{"formula": "In2Cr3O12", "sg": "R-3", "case": "Ag_i", "xc": "r2SCAN", "relaxation volume Ω_rel of an interstitial silver atom [Å3]": -13.0, "change in total magnetic moment of the cell on adding one Ag atom [μ_B]": 0.98}
{"formula": "Lu2Cr3O12", "sg": "Fddd", "case": "Ag_i", "xc": "r2SCAN", "relaxation volume Ω_rel of an interstitial silver atom [Å3]": 3.3, "change in total magnetic moment of the cell on adding one Ag atom [μ_B]": 0.86}
{"formula": "TlMg3In5Te12", "sg": "C2", "case": "interstitial Ag", "xc": "r2SCAN+rVV10", "relaxation volume Ω_rel of an interstitial silver atom [Å3]": 28.5, "change in total magnetic moment of the cell on adding one Ag atom [μ_B]": 0.00}
{"formula": "ordered SnSe0.75S1.25", "sg": "R3m", "case": "Ag_i", "xc": "r2SCAN", "relaxation volume Ω_rel of an interstitial silver atom [Å3]": 13.1, "change in total magnetic moment of the cell on adding one Ag atom [μ_B]": 0.00}
{"formula": "GeO2", "sg": "I4/m", "case": "interstitial Ag", "xc": "r2SCAN", "relaxation volume Ω_rel of an interstitial silver atom [Å3]": 8.8, "change in total magnetic moment of the cell on adding one Ag atom [μ_B]": 0.00}
{"formula": "LuTa3O9", "sg": "P21/m", "case": "Ag_i", "xc": "r2SCAN", "relaxation volume Ω_rel of an interstitial silver atom [Å3]": 13.9, "change in total magnetic moment of the cell on adding one Ag atom [μ_B]": 0.78}
{"formula": "Mg2SnSe4", "sg": "Cmmm", "case": "Ag_i", "xc": "r2SCAN+rVV10", "relaxation volume Ω_rel of an interstitial silver atom [Å3]": 8.3, "change in total magnetic moment of the cell on adding one Ag atom [μ_B]": 0.00}
{"formula": "Cd9Te7Se2", "sg": "F-43m", "case": "Ag_i", "xc": "r2SCAN+rVV10", "relaxation volume Ω_rel of an interstitial silver atom [Å3]": 23.2, "change in total magnetic moment of the cell on adding one Ag atom [μ_B]": 0.00}